First-principles data

At the HSE06 level, Ba2Se3 in P-1 shows a ΔH_f of -1.79 eV per atom.